| Compound | Symmetry | System | Theory | Remark | Result | measured |
|---|---|---|---|---|---|---|
| TaWRu2 | Pmmm | at 5 GPa | PBEsol | - | lattice parameter a 2.872 Å; b-axis lattice constant 3.611 Å; lattice constant c 5.708 Å; density ρ 15.90 g/cc; nearest-neighbor distance averaged over all atoms 2.706 Å; shortest Ta–neighbor distance in the first coordination shell 2.727 Å | - |
| Ba$_{4}$TlCdSn$_{2}$ | R$\bar{3}$m, rhombohedral | - | SevenNet-0 (machine-learned potential) | - | elastic stiffness constant C$_{44}$ 4.64 GPa | - |
| Sn5GeSi2 | Cm | - | PBEsol | - | near-Fermi-level density of states (DOS, window half-width ≈ 0.2 eV) 0.034 states/eV per atom | - |
| LaScAl$_{2}$O$_{6}$ | R32, rhombohedral | - | PBE | - | average electron effective mass 2.13 m₀ | - |
| beta-GaSe | P6$_{3}$/mmc, hexagonal | initial structure: P63/mmc | LDA | - | energy relative to the R3m phase 0.71 meV atom⁻¹ | - |
| alpha-LiGaO2 | R-3m | -1.5% uniaxial strain along [0001] | PBEsol | - | wavenumber of the lowest-lying optical phonon at the Brillouin zone centre (negative if imaginary) 228.7 1/cm | - |
| ZnSiO$_{3}$ | Imm2, orthorhombic | relaxed from the Imm2 structure | r²SCAN | - | static dielectric constant κ 12 | - |
| TiVSi$_{2}$ | R$\bar{3}$m, rhombohedral | - | r²SCAN | - | calculated band gap 0.0 eV | - |
| Au$_{2}$AlPbO$_{4}$ | P$\bar{6}$m2, hexagonal | under biaxial strain of +2% in the (0001) plane | PBE | - | lattice parameter a 3.248 Å; lattice constant c 25.57 Å; density ρ 9.840 g/cc; nearest-neighbor distance averaged over all atoms 2.087 Å; shortest Al–neighbor distance in the first coordination shell 2.063 Å; longest Al bond length in the first coordination shell 2.064 Å | - |
| pyrite IrTe$_{2}$ | - | +3% uniaxial deformation along [111] | PBEsol | - | near-Fermi-level density of states (DOS, window half-width ≈ 0.4 eV) 0.669 states/eV per atom | - |
| FeCo$_{2}$CSn | P4/mmm, tetragonal | (001) in-plane biaxial strain of +1.5%, no out-of-plane cell relaxation | WC | - | near-Fermi-level density of states (DOS, window half-width ≈ 0.2 eV) 0.829 states/eV per atom; DOS spin polarization near E$_{F}$ 1.50 %; largest local spin magnetic moment μ$_{spin}$ 1.149 μB | - |
| wurtzite ZnSe | P6$_{3}$mc, hexagonal | - | SCAN | doubtful: it includes the strain energy of another functional's geometry | enthalpy of formation -0.8 eV atom⁻¹ | ZnSe (F-43m): formation enthalpy -163 kJ/mol, or -0.8447 eV/atom (298 K) |